Crystal  Space group  Method  Result
rhombohedral K3AgS2  R-3c  r²SCAN+rVV10  energy separation between the two highest valence bands 0.00 eV
orthorhombic MgCoSi2  Cmcm  r2SCAN  C_abs/V of a small sphere in water (400–700 nm) 9.9 μm²/μm³; C_abs/V of a small sphere in water (700–1350 nm) 6.1 μm²/μm³
orthorhombic Tm3Fe4Ge4  Immm  r2SCAN  minimum Fe–Fe interatomic distance 2.41 Å; Fe–Ge nearest-neighbor distance 2.47 Å; Tm–Ge nearest-neighbor distance 2.88 Å
BaAg2Bi2  P21/m  r²SCAN+rVV10  C_abs/V of a small sphere in water (400–700 nm) 14 μm²/μm³; C_abs/V of a small sphere in water (700–1350 nm) 8.5 μm²/μm³
monoclinic Sn6PTe3S2  C2/m  r²SCAN+rVV10  ρλ along the worst axis 29.1 ×10⁻¹⁶ Ω m²
rhombohedral Sr6ScCr(BO3)6  R-3  r²SCAN+U shifted to the HSE06 gap  long-wavelength refractive index 1.74; high-frequency dielectric constant 3.03; refractive index at 589 nm 1.76; long-wavelength Δn 0.019; refractive-index anisotropy at 589 nm 0.021; Abbe number 59
orthorhombic K2Hg2Bi  Immm  r²SCAN+rVV10  imaginary part of the interband dielectric function at 0.5 eV 0.86; imaginary part of the interband dielectric function at 0.75 eV 1.5; imaginary part of the interband dielectric function at 1 eV 3.1; imaginary part of the interband dielectric function at 1.25 eV 4.7; imaginary part of the interband dielectric function at 1.5 eV 5.8; imaginary part of the interband dielectric function at 2 eV 23
RbNF6  R-3  r2SCAN  average Bader volume of Rb 25.1 Å³; average Bader volume of N 3.7 Å³; average Bader volume of F 13.2 Å³